Cd6TiO8 in Fm-3m by TM => ΔE<sub>f</sub> -1.51 eV/atom
orthorhombic MnB<sub>4</sub> (manganese boride) in Pnnm by PBEsol => net magnetic moment μ 0.10 μB per atom
tetragonal intermetallic MoFeIr<sub>2</sub> in P4/mmm, +1.2% [001] uniaxial strain by r²SCAN => avg. transverse strain ε<sub>T</sub> -0.331 %
monoclinic Br1 Ni1 Te1 in C2/m by r²SCAN+D3(BJ) => V/N 22.6 Å3/atom